Computed values

According to HSE06, the H$_{i}$–Ca$_{Ga}$ complex in wurtzite GaN (net spin moment: 1 μB for charge +1, 0 μB for charge 0) (remark: from an extrapolated curve; such values missed their lab check) has an E$_{rel}$ (q = +1, from the q = 0 geometry) of 0.52 eV and a Huang-Rhys parameter for charge state +1, from the relaxed geometry of charge state 0 of 14.

At the HISS level, W$_{Hf}$ in HfO$_4$Zr (#7) (net spin moment: 1 μB for charge +1, 2 μB for charge 0) (remark: such values missed their lab check) shows an E$_{rel}$ (q = +1, from the q = 0 geometry) of 1.02 eV, a Huang-Rhys parameter for charge state +1, from the relaxed geometry of charge state 0 of 18, a ħω_eff, charge state q = +1, along the +1/0 configuration coordinate of 51 meV, an E$_{rel}$ (q = 0, from the q = +1 geometry) of 1.04 eV, a Huang-Rhys parameter for charge state 0, from the relaxed geometry of charge state +1 of 18 and a ħω_eff, charge state q = 0, along the +1/0 configuration coordinate of 50 meV.

According to r2SCAN, Nb on Hf's site next to a vacancy of O in monoclinic HfO2 (P21/c) (on the O site with 4 Hf neighbours at a mean 2.20 Å, net spin 1 μB at charge 0 and 2 μB at charge -1) (remark: such values missed their lab check) has an E$_{rel}$ (q = 0, from the q = -1 geometry) of 0.77 eV, a Huang-Rhys parameter for charge state 0, from the relaxed geometry of charge state -1 of 15, a ħω_eff, charge state q = 0, along the 0/-1 configuration coordinate of 41 meV, an E$_{rel}$ (q = -1, from the q = 0 geometry) of 0.73 eV, a Huang-Rhys parameter for charge state -1, from the relaxed geometry of charge state 0 of 15 and a ħω_eff, charge state q = -1, along the 0/-1 configuration coordinate of 40 meV.

At the HSE06 level, P on O's site in InGaZnO4 (P2/m) (with its cations ordered, on the O site with 3 In + 1 Zn neighbours at a mean 2.12 Å, net spin 0 μB at charge +7 and 1 μB at charge +6, in a metastable form at charge +7) (remark: it has rearranged away from the named sites; one charge is never the lowest (negative U); an unsure charge correction; such values missed their lab check) shows an E$_{rel}$ (q = +7, from the q = +6 geometry) of 1.36 eV.

At the r2SCAN level, Os$_{i}$ in diamond cubic Si (net spin moment: 1 μB for charge +1, 2 μB for charge 0) (remark: such values missed their lab check) shows an E$_{rel}$ (q = +1, from the q = 0 geometry) of 0.02 eV, a Huang-Rhys parameter for charge state +1, from the relaxed geometry of charge state 0 of 0.75, a ħω_eff, charge state q = +1, along the +1/0 configuration coordinate of 23 meV, an E$_{rel}$ (q = 0, from the q = +1 geometry) of 0.02 eV, a Huang-Rhys parameter for charge state 0, from the relaxed geometry of charge state +1 of 0.75 and a ħω_eff, charge state q = 0, along the +1/0 configuration coordinate of 23 meV.

According to DD-r²SCAN, N on O's site in α-quartz SiO2 (P3221) (net spin 1 μB at charge 0 and 0 μB at charge -1) (remark: such values missed their lab check) has an E$_{rel}$ (q = 0, from the q = -1 geometry) of 1.38 eV, a Huang-Rhys parameter for charge state 0, from the relaxed geometry of charge state -1 of 22, a ħω_eff, charge state q = 0, along the 0/-1 configuration coordinate of 53 meV, an E$_{rel}$ (q = -1, from the q = 0 geometry) of 1.42 eV, a Huang-Rhys parameter for charge state -1, from the relaxed geometry of charge state 0 of 21 and a ħω_eff, charge state q = -1, along the 0/-1 configuration coordinate of 59 meV.

At the HISS level, V$_{Si}$ in sinoite (N$_2$OSi$_2$) (total magnetic moment 0 μB for q = 0 and 1 μB for q = -1, metastable configuration at q = -1) (remark: one charge is never the lowest (negative U); such values missed their lab check) shows an E$_{rel}$ (q = 0, from the q = -1 geometry) of 1.26 eV, a Huang-Rhys parameter for charge state 0, from the relaxed geometry of charge state -1 of 15, a ħω_eff, charge state q = 0, along the 0/-1 configuration coordinate of 75 meV, an E$_{rel}$ (q = -1, from the q = 0 geometry) of 1.26 eV, a Huang-Rhys parameter for charge state -1, from the relaxed geometry of charge state 0 of 16 and a ħω_eff, charge state q = -1, along the 0/-1 configuration coordinate of 73 meV.

At the HISS level, As$_{In}$ in CuAu-I ordered As$_2$GaIn (net spin moment: 0 μB for charge +2, 1 μB for charge +1) (remark: such values missed their lab check) shows an E$_{rel}$ (q = +2, from the q = +1 geometry) of 0.19 eV, a Huang-Rhys parameter for charge state +2, from the relaxed geometry of charge state +1 of 10, a ħω_eff, charge state q = +2, along the +2/+1 configuration coordinate of 18 meV, an E$_{rel}$ (q = +1, from the q = +2 geometry) of 0.20 eV, a Huang-Rhys parameter for charge state +1, from the relaxed geometry of charge state +2 of 11 and a ħω_eff, charge state q = +1, along the +2/+1 configuration coordinate of 18 meV.

According to HISS, a vacancy of Si next to a vacancy of Si in 4H-SiC (P63mc) (on the quasi-cubic site of Si and the quasi-cubic site of Si, net spin 3 μB at charge -1 and 4 μB at charge -2) (remark: the same atoms are lower as another defect; the spin is unsure; the pair isn't bound at some charges; from an extrapolated curve; such values missed their lab check) has an E$_{rel}$ (q = -2, from the q = -1 geometry) of 0.97 eV.

At the HSE06 level, Re on Zr's site in monoclinic ZrO2 (P21/c) (net spin 1 μB at charge -2 and 0 μB at charge -3) (remark: one charge is never the lowest (negative U); the spin is unsure; such values missed their lab check) shows an E$_{rel}$ (q = -2, from the q = -3 geometry) of 1.01 eV and an E$_{rel}$ (q = -3, from the q = -2 geometry) of 1.06 eV.

At the DD-r²SCAN level, V$_{O}$ in zircon-type HfO$_4$Si (net spin moment: 0 μB for charge 0, 1 μB for charge -1) (remark: one charge is never the lowest (negative U); such values missed their lab check) shows an E$_{rel}$ (q = 0, from the q = -1 geometry) of 1.76 eV, a Huang-Rhys parameter for charge state 0, from the relaxed geometry of charge state -1 of 72, a ħω_eff, charge state q = 0, along the 0/-1 configuration coordinate of 21 meV, an E$_{rel}$ (q = -1, from the q = 0 geometry) of 0.99 eV, a Huang-Rhys parameter for charge state -1, from the relaxed geometry of charge state 0 of 42 and a ħω_eff, charge state q = -1, along the 0/-1 configuration coordinate of 18 meV.

At the HISS level, Zn$_{Al}$ in 2H-AlN (net spin moment: 1 μB for charge 0, 0 μB for charge -1) (remark: such values missed their lab check) shows an E$_{rel}$ (q = 0, from the q = -1 geometry) of 0.78 eV, a Huang-Rhys parameter for charge state 0, from the relaxed geometry of charge state -1 of 19, a ħω_eff, charge state q = 0, along the 0/-1 configuration coordinate of 34 meV, an E$_{rel}$ (q = -1, from the q = 0 geometry) of 1.00 eV, a Huang-Rhys parameter for charge state -1, from the relaxed geometry of charge state 0 of 20 and a ħω_eff, charge state q = -1, along the 0/-1 configuration coordinate of 43 meV.

At the r2SCAN level, Ir$_{In}$ in zinc-blende InP (net spin moment: 1 μB for charge +1, 2 μB for charge 0) (remark: the spin is unsure; such values missed their lab check) shows an E$_{rel}$ (q = +1, from the q = 0 geometry) of 0.14 eV, a Huang-Rhys parameter for charge state +1, from the relaxed geometry of charge state 0 of 9.5, a ħω_eff, charge state q = +1, along the +1/0 configuration coordinate of 13 meV, an E$_{rel}$ (q = 0, from the q = +1 geometry) of 0.15 eV, a Huang-Rhys parameter for charge state 0, from the relaxed geometry of charge state +1 of 9.6 and a ħω_eff, charge state q = 0, along the +1/0 configuration coordinate of 13 meV.

According to r2SCAN, Sb$_{N}$ in β-N$_4$Si$_3$ (N site, CN = 3 (Si), d$_{avg}$ = 1.74 Å, M = 0 μB (q = 0), 1 μB (q = -1)) (remark: it has rearranged away from the named sites; one charge is never the lowest (negative U); such values missed their lab check) has an E$_{rel}$ (q = 0, from the q = -1 geometry) of 1.70 eV, a Huang-Rhys parameter for charge state 0, from the relaxed geometry of charge state -1 of 35, a ħω_eff, charge state q = 0, along the 0/-1 configuration coordinate of 45 meV, an E$_{rel}$ (q = -1, from the q = 0 geometry) of 1.00 eV, a Huang-Rhys parameter for charge state -1, from the relaxed geometry of charge state 0 of 19 and a ħω_eff, charge state q = -1, along the 0/-1 configuration coordinate of 46 meV.

At the HSE06 level, Fe$_{Al}$ in α-Al$_2$O$_3$ (#167) (net spin moment: 5 μB for charge 0, 4 μB for charge -1) (remark: such values missed their lab check) shows an E$_{rel}$ (q = 0, from the q = -1 geometry) of 1.13 eV, a Huang-Rhys parameter for charge state 0, from the relaxed geometry of charge state -1 of 13, a ħω_eff, charge state q = 0, along the 0/-1 configuration coordinate of 76 meV, an E$_{rel}$ (q = -1, from the q = 0 geometry) of 1.13 eV, a Huang-Rhys parameter for charge state -1, from the relaxed geometry of charge state 0 of 13 and a ħω_eff, charge state q = -1, along the 0/-1 configuration coordinate of 74 meV.

At the HISS level, V$_{Ga}$ in zinc-blende AsGa (net spin moment: 3 μB for charge 0, 2 μB for charge -1) (remark: the spin is unsure; such values missed their lab check) shows an E$_{rel}$ (q = 0, from the q = -1 geometry) of 0.24 eV, a Huang-Rhys parameter for charge state 0, from the relaxed geometry of charge state -1 of 24, a ħω_eff, charge state q = 0, along the 0/-1 configuration coordinate of 10 meV, an E$_{rel}$ (q = -1, from the q = 0 geometry) of 0.37 eV, a Huang-Rhys parameter for charge state -1, from the relaxed geometry of charge state 0 of 28 and a ħω_eff, charge state q = -1, along the 0/-1 configuration coordinate of 13 meV.